Simulation summary

| Crystal | Symmetry | Case | Theory | Remark | Isotropic ²⁹Si hyperfine coupling a [MHz] | Axial ²⁹Si hyperfine coupling b (A∥ = a + 2b) [MHz] |
|---|---|---|---|---|---|---|
| 4H-SiC | P63mc | Be on Si's site, 4H polytype, charge 0, spin 1, on the hexagonal site of Si, about Cs symmetry, nucleus: Si with 4 C at 1.87 to 1.89 Å, 1.87 Å from the atom with the most spin, mean of 2 alike | DFT-HSE06 | the isotropic part lacks core polarization | 11.6 | 0.23 |